{"compound": "initially bare MgO(100), with O replaced by 2 F at 11.4 per nm²", "system": "recoil ejection of MgF from the surface, outward normal recoil on the MgF moiety as a whole, bridging ligands shared with neighbours included, surface coordination 4 Mg-F/1 F-Mg, Mg 0.45 Å down from the highest atom, 1.41 nm² surface cell, 0 K, 13.8 eV, one trajectory", "method": "r²SCAN molecular dynamics", "kinetic energy of the MgF along the normal (at 6.96 fs) [eV]": 12.88, "kinetic energy of the MgF along the normal (at 14.26 fs) [eV]": 11.18, "kinetic energy of the MgF along the normal (at 20.67 fs) [eV]": 9.55, "kinetic energy of the MgF along the normal (at 28.68 fs) [eV]": 7.70, "kinetic energy of the MgF along the normal (at 38.25 fs) [eV]": 5.98, "kinetic energy of the MgF along the normal (at 49.17 fs) [eV]": 4.53}